First-principles data

polar o-Hf$_{0.5}$Zr$_{0.5}$O$_2$ co-doped with cation-site Sc (6.25%) and anion-site Cl (3.12%) (σ = 0, Hf$_{15}$Zr$_{15}$Sc$_2$O$_{62}$Cl$_2$ SQS (one configuration), monodomain, direction 1 = longest axis, direction 3 = +P defined from the fluorite structure) was studied in DFT-LDA (remark: not checked against measurements), where its second-order elastic constant C11 equals 399 GPa, its second-order elastic constant C22 equals 380 GPa, its second-order elastic constant C33 equals 358 GPa, its second-order elastic constant C23 equals 127 GPa, its second-order elastic constant C13 equals 119 GPa and its second-order elastic constant C12 equals 162 GPa.
polar orthorhombic ZrO$_2$ (Pca2₁) with C on 3.12% of anion sites, charge-compensated by vacancies on 3.12% of O sites (zero stress, Zr$_{32}$C$_2$O$_{60}$ supercell, single domain, axis 1 ∥ long axis, axis 3 ∥ P (fluorite reference)) was studied in r2SCAN meta-GGA (remark: not checked against measurements), where its second-order elastic constant C11 equals 341 GPa, its second-order elastic constant C22 equals 393 GPa, its second-order elastic constant C33 equals 393 GPa, its second-order elastic constant C23 equals 134 GPa, its second-order elastic constant C13 equals 107 GPa and its second-order elastic constant C12 equals 134 GPa.
Within r2SCAN+rVV10, GaN (wurtzite), Mg content 16.7% and Hf content 16.7% of cation sites ((0001)-oriented film at 0% biaxial strain, single Ga$_{32}$Mg$_8$Hf$_8$N$_{48}$ special quasirandom structure, monodomain) (remark: not checked against measurements) is found to have a second-order elastic constant C11 of 288 GPa, a second-order elastic constant C12 of 133 GPa, a second-order elastic constant C13 of 113 GPa, a second-order elastic constant C33 of 253 GPa and a second-order elastic constant C44 of 79 GPa.
Ba- and W-codoped o-HfO$_2$ (Pca2₁), Ba at 3.12% and W at 3.12% of the cation sublattice (σ = 0, Hf$_{30}$BaWO$_{64}$ SQS (one configuration), monodomain, direction 1 = longest axis, direction 3 = +P defined from the fluorite structure) was studied in r2SCAN meta-GGA (remark: not checked against measurements), where its second-order elastic constant C11 equals 293 GPa, its second-order elastic constant C22 equals 382 GPa, its second-order elastic constant C33 equals 368 GPa, its second-order elastic constant C23 equals 129 GPa, its second-order elastic constant C13 equals 82 GPa and its second-order elastic constant C12 equals 118 GPa.
wurtzite ZnO in which Na replaces 8.33% of the cations and 4.17% of the O sites are left vacant for charge compensation (fully relaxed, single Zn$_{44}$Na$_4$O$_{46}$ SQS, single domain) was studied in DFT-LDA (remark: not checked against measurements), where its second-order elastic constant C11 equals 173 GPa, its second-order elastic constant C12 equals 107 GPa, its second-order elastic constant C13 equals 95 GPa, its second-order elastic constant C33 equals 188 GPa and its second-order elastic constant C44 equals 31 GPa.
Within DFT-LDA, polar orthorhombic (Pca21) HfO2 with Y on 12.5% of the cation sites and compensating vacancies on 3.12% of the O sites, with the dopants filling adjacent cation planes in turn, normal to the polar phase's b axis (stress-free, Hf28Y4O62 cell, single domain, axis 1 the long one and 3 along the polarization as counted from fluorite) (remark: not checked against measurements) is found to have a second-order elastic constant C11 of 383 GPa, a second-order elastic constant C22 of 393 GPa, a second-order elastic constant C33 of 389 GPa, a second-order elastic constant C23 of 134 GPa, a second-order elastic constant C13 of 125 GPa and a second-order elastic constant C12 of 154 GPa.
polar orthorhombic Hf$_{0.5}$Zr$_{0.5}$O$_2$ (Pca2₁) with C on 3.12% of anion sites, charge-compensated by vacancies on 3.12% of O sites (σ = 0, Hf$_{16}$Zr$_{16}$C$_2$O$_{60}$ SQS (one configuration), monodomain, direction 1 = longest axis, direction 3 = +P defined from the fluorite structure) was studied in DFT (PBEsol) (remark: not checked against measurements), where its second-order elastic constant C11 equals 359 GPa, its second-order elastic constant C22 equals 392 GPa, its second-order elastic constant C33 equals 391 GPa, its second-order elastic constant C23 equals 136 GPa, its second-order elastic constant C13 equals 118 GPa and its second-order elastic constant C12 equals 144 GPa.
Within DFT (PBEsol), wurtzite-type ZnO with cadmium substituted on 8.33% of the cation sites ((0001)-oriented film at 0% biaxial strain, single Zn$_{44}$Cd$_4$O$_{48}$ special quasirandom structure, monodomain) (remark: not checked against measurements; the gap is narrow, which makes responses unsure) is found to have a second-order elastic constant C11 of 194 GPa, a second-order elastic constant C12 of 121 GPa, a second-order elastic constant C13 of 108 GPa, a second-order elastic constant C33 of 204 GPa and a second-order elastic constant C44 of 34 GPa.
polar orthorhombic (Pca21) Hf0.5Zr0.5O2 with Sc on 12.5% of the cation sites and W on 6.25% of the cation sites (stress-free, one quasi-random Hf13Zr13Sc4W2O64 cell, single domain, axis 1 the long one and 3 along the polarization as counted from fluorite) was studied in r2SCAN meta-GGA (remark: not checked against measurements), where its second-order elastic constant C11 equals 299 GPa, its second-order elastic constant C22 equals 369 GPa, its second-order elastic constant C33 equals 371 GPa, its second-order elastic constant C23 equals 116 GPa, its second-order elastic constant C13 equals 78 GPa and its second-order elastic constant C12 equals 108 GPa.
wurtzite GaN with Be on 25% of the cation sites and Ge on 25% of the cation sites (stress-free, one quasi-random Ga24Be12Ge12N48 cell, single domain) was studied in HSE06 hybrid DFT (remark: not checked against measurements), where its second-order elastic constant C11 equals 372 GPa, its second-order elastic constant C12 equals 119 GPa, its second-order elastic constant C13 equals 91 GPa, its second-order elastic constant C33 equals 409 GPa and its second-order elastic constant C44 equals 109 GPa.
polar orthorhombic (Pca21) Hf$_{0.5}$Zr$_{0.5}$O$_2$ with Tm on 6.25% of the cation sites and compensating vacancies on 1.56% of the O sites (σ = 0, Hf$_{15}$Zr$_{15}$Tm$_2$O$_{63}$ SQS (one configuration), monodomain, direction 1 = longest axis, direction 3 = +P defined from the fluorite structure) was studied in r2SCAN meta-GGA (remark: not checked against measurements), where its second-order elastic constant C11 equals 358 GPa, its second-order elastic constant C22 equals 387 GPa, its second-order elastic constant C33 equals 385 GPa, its second-order elastic constant C23 equals 128 GPa, its second-order elastic constant C13 equals 109 GPa and its second-order elastic constant C12 equals 141 GPa.